As2 O8 Si1 Sr1, (100)-oriented slab, ≈12-Å-thick layer with the outermost O substituted by S, indices in the ordered crystal's lattice basis | PBEsol | mean nearest-neighbor separation: 1.808 Å | separation of the outermost nuclei along the surface normal: 12.28 Å | distance from a substituted site to the nearest host atom in the film: 2.268 Å
tetragonal Al1 Ga1 Ti1(001) slab in #141, slab thickness = 18.0 Å | r2SCAN+SOC | workfunction: 4.3 eV